compound	space group	case	theory	remark	result
O* + HCl* → Cl* + OH* on Cu(111)	-	-	rev-vdW-DF2	-	d_TS(Cl-H), breaking bond 1.30 Å; d_TS(H-O), forming bond 3.92 Å; modulus of the imaginary harmonic frequency of the transition structure on a rigid slab 120 cm-1; total net Bader charge of the adsorbed species in the TS geometry -0.92 e; ΔZPE‡ (forward) 0.02 eV
amorphous InGaZnO4 of low density (5.53 g/cm³)	-	24 In atoms, defect-free, quenched sample 3	DFT-r2SCAN	not checked against measurements; a learned potential made the glass	SD over atoms of the In 1s chemical shift (initial state) 0.22 eV; min. In 1s ΔE_B (initial state, vs. mean) -0.26 eV; maximum initial-state In 1s CLS (site BE minus the atoms' mean BE) 0.52 eV
Al(N(CH3)2)Cl adsorbed on Al-terminated θ-CuAl2(001)	-	-	rev-vdW-DF2	-	shortest Al(adsorbate)–Al(surface) bond length 2.59 Å; d_min(N–Al), adsorbate N to surface Al 2.00 Å; adsorbate Al–N bond length 1.97 Å; adsorbate C–N bond length 1.49 Å; adsorbate Al–Cl bond length 2.15 Å
T2-phase Ta5GeB2	-	crystal structure from r2SCAN	r2SCAN with spin–orbit coupling + Boltzmann transport with a constant mean free path	the same calculation in r2SCAN missed its lab check	295 K Hall concentration (unsigned, from the mean Hall coefficient) 1.25 ×10²² cm⁻³; Hall mobility at 295 K divided by the mean free path in nm 2.46 cm² V⁻¹ s⁻¹
amorphous SiO2 with 4.1 OH per 100 Å² of surface	-	reaction O-[C4H12NSi]* + MoCp2H2 → O-MoH(C5H5)2* + [C4H12NSi]H (MoCp2H2 = bis(cyclopentadienyl)dihydridomolybdenum) at a full inhibitor layer of bis(dimethylamino)dimethylsilane (bound by SiMe2(NMe2)2 + H* → SiC4H12N* + C2H7N; 2.1 per nm²), less one molecule per cell,, lateral cell area: 1.45 nm²	optB88-vdW//r2SCAN+rVV10	not checked against measurements; one patch of a glass that a learned potential made; the reference layer relaxed to a lower form; the slab has a lower form	reaction energy from the separated reactants to the adsorbed products 0.33 eV; reaction energy from the separated reactants to the separated products 1.26 eV
Mo	Im-3m, #229	Mn_Mo at the unstable stacking fault along the 1/2[11-1] slip path on (112)	DFT-r2SCAN	-	m_Mn at the fault-plane nearest site 3.39 μ_B; m_Mn away from the fault (bulk-like site) 3.32 μ_B
gas-phase reaction CH3CH2OH → CH3CHOH + H	-	-	RPBE//PBE0-D3(BJ)	not checked against measurements	ΔH_rxn at 298 K 362.5 kJ/mol
removal of one fluorine atom from an isolated BFCl molecule to leave BCl	-	-	CCSD(T)//ωB97X-D3(BJ)	not checked against measurements	bond strength (BDE, 0 K) 5.25 eV
Hf0.5Zr0.5O2:Ga (Pca2₁, 6.25% cation-site substitution, 1.56% of O sites vacant for charge balance)	-	film orientation (111), biaxial strain +2%, alloy model: one Hf15Zr15Ga2O63 SQS, domain state: single, tensor axes: 1 = long axis, 3 = P direction from the fluorite reference	DFT-r2SCAN	not checked against measurements	C11 154 GPa; C22 269 GPa; C33 347 GPa; C23 70 GPa; C13 16 GPa; C12 -5 GPa
a-In-Zn-O (cation ratio In:Zn = 1:3)	-	O atom (neighbours In at 2.15 Å (which has 5 O), In at 2.21 Å (5 O), In at 2.23 Å (6 O), In at 2.24 Å (6 O); 3.13 Å from the defect) at an O vacancy (charge +1; the missing O was bonded to 2 In and 2 Zn; nearest metals Zn at 1.8 Å, In at 2.1 Å, Zn at 2.2 Å, In at 2.9 Å and Zn at 3.0 Å)	DFT-r2SCAN	not checked against measurements; a learned potential made the glass; it may ionize in a larger cell; this form is never the stable one in HSE06	isotropic ¹⁷O hyperfine constant a_iso -56.7 MHz; ¹⁷O hyperfine tensor eigenvalue closest to zero -46.5 MHz; oxygen-17 principal hyperfine parameter A of intermediate magnitude -46.6 MHz; largest-magnitude principal value of the ¹⁷O hyperfine tensor -76.9 MHz
monoclinic (P21/c) Hf0.5Zr0.5O2 where Gd occupies 6.25% of the cation sites and F occupies 3.12% of the anion sites	-	zero external stress, random alloy modelled by one Hf15Zr15Gd2O62F2 SQS	DFT (LDA)	-	mean static dielectric constant at fixed strain 18.1; smallest principal value of ε_r^S (static) 15.1; intermediate principal static κ at fixed strain 18.8; highest principal static relative permittivity at constant strain 20.5
SnP	I4mm, #107	-	DFT-r2SCAN	not checked against measurements	Sn-s fraction of the projected DOS at the Fermi energy 24 %; Sn p contribution to the projected density of states at the Fermi level 33 %; Sn d-state weight in the summed PDOS at E_F 1 %; P-s fraction of the projected DOS at the Fermi energy 6 %; P p contribution to the projected density of states at the Fermi level 34 %; P d-state weight in the summed PDOS at E_F 2 %
amorphous In-Ga-Zn oxide (In:Ga:Zn = 1:3:2)	-	O atom (bonded to 2 Ga and 1 Zn; to 1 Ga and 3 Zn without the defect; 1.63 Å from the defect) at an O vacancy (charge +2; the missing O was bonded to 1 In, 1 Ga and 1 Zn; nearest metals Zn at 1.7 Å, Ga at 2.0 Å, In at 2.3 Å, Ga at 2.6 Å and Ga at 2.8 Å)	DFT-r2SCAN	not checked against measurements; a learned potential made the glass; without the cell's charged background, about 0.2 eV higher per unit of positive charge; with the core hole its sign may differ	initial-state O 1s binding energy relative to the average for oxygen in the defect-free film 0.43 eV; initial-state O 1s core-level binding energy shift relative to the same atom in the defect-free structure 0.91 eV
TiSi2	Fddd, #70	Fe_Si defect, a < b < c	RPBE	not checked against measurements	formation energy relative to the most stable Fe site in the extreme Ti-rich limit, where a native defect has zero formation energy 0.00 eV; formation energy relative to the most stable Fe site in the extreme Si-rich limit, where a native defect has zero formation energy 4.09 eV; ΔE_f relative to the most stable Fe site (midpoint chemical potentials) 1.57 eV
surface dissociation step N(CH3)3* + * → CH3N(CH2)CH3* + H* on Al/Sc-terminated Al3Sc(111)	-	-	rev-vdW-DF2	this method missed its lab check	activation energy from the adsorbed reactant 1.23 eV; apparent activation energy relative to the gas-phase reactant 0.21 eV
Si	-	(Ga_Si + In_Si) complex, charge -1, spin 1/2, about C3v symmetry, nucleus: Ga with 3 Si at 2.36 to 2.37 Å and 1 In at 2.68 Å, part of the defect and with the most spin	r2SCAN on HSE06 geometries	the isotropic part lacks core polarization; in a test radical the isotropic part was over 25% off the all-electron value	gallium-69 contact hyperfine constant 5.70 MHz; ⁶⁹Ga anisotropic hyperfine parameter b (A∥ = a + 2b) 82.3 MHz